[PBEsol] ordered Si0.4375Ge0.5625 in P3m1, no. 156: formation enthalpy = 0.03 eV/atom
[HSE06] CdZnSeTe in P3m1, no. 156: volume = 29.0 Å³/atom